Calculated properties

Q: What does RPA@r2SCAN give for BaZnCdO3 (space group Imm2)?
A: The energy of mixing from BaZn2O3 and BaCd2O3 in the Immm structure is 22.55 meV/atom.

Task: estimate the HSE06 result for ordered BaZn1.5Cd0.5O3 (space group C2) (remark: doubtful: it includes the strain energy of another functional's geometry).
Answer: energy of mixing from BaZn2O3 and BaCd2O3 in the Immm structure 17.10 meV/atom